r2SCAN+rVV10 gives LiGa2AsSe2 (I-4m2) (temperature: 300) a lattice thermal conductivity along c at 300 K by the Boltzmann equation in r2SCAN of 8.57 W/(m K). r2SCAN+U gives CuPt3O4 (Cmmm) (remark: the magnetic order is undecided) a net magnetic moment of 0.07 μB/atom. r2SCAN gives Bi3Ir8Sb5Se5S3 (R3) a density of 11.28 g/cm³, an energy above competing phases of 19 meV/atom and a cohesive energy of 4.53 eV/atom. r2SCAN+rVV10 predicts that CaZn3Sb8O16 (P2) has a net magnetic moment of 0.00 μB/atom.